When the P(Si)–H(i) center in zircon (ZrSiO4) (Cs-symmetric defect, net charge 0) is calculated with RPBE at r2SCAN's lattice, the d(P–H) at the defect is 1.400 Å.